Calculated properties

Al4HfZrC5 (R3m), -3% biaxial strain in the (11-20) plane
functional: SevenNet-l3i5 (machine-learned potential)
mean atomic volume: 11.5 Å3/atom

Re₄SSe₅Te₂ (#6)
functional: DFT (PBE)
remark: doubtful: it includes the strain energy of another functional's geometry
ΔHf: -0.12 eV atom⁻¹

RhCo (#187), biaxially strained by +3% in the (0001) plane
functional: MS2
net magnetic moment μ: 1.32 μB/atom

Ba₂TiTaO₆ (#123)
functional: revPBE
DOS near EF (about ±0.2 eV): 0.237 states/eV per atom

WSiC₂ (#156)
functional: DFT (PBE)
DOS near EF (about ±0.4 eV): 0.331 states/eV per atom

In2GaSb3 (P3m1)
functional: DFT (PBEsol)
incompressibility: 45 GPa

RuCoNi2Si8 (P2/m)
functional: SCAN
remark: doubtful: it includes the strain energy of another functional's geometry
ΔHf: -0.37 eV atom⁻¹

AlGaAs₂ (#8)
functional: DFT (PBEsol)
mean atomic volume: 22.8 Å3/atom

rhombohedral perovskite potassium niobate
functional: DFT (PBE)
εs: 27.7
measured: KNbO3 (perovskite, Amm2): static permittivity = 700 (298 K)

Zn₂SeTe (#160)
functional: DFT-LDA
frequency of the lowest Γ-point optical mode (negative values denote imaginary frequencies): 47.43 cm⁻¹

BaFeO₃ (#221), FM ordering
functional: WC
DOS near EF (about ±0.4 eV): 0.246 states/eV per atom
spin polarization near the Fermi level: -22.51 %
largest single-site spin moment (m_max): 2.817 μ_B

K₂TaNbO₆ (#225)
functional: GW (G0W0 from PBEsol)
calculated smallest valence-to-conduction band gap at the same k-point: 2.849 eV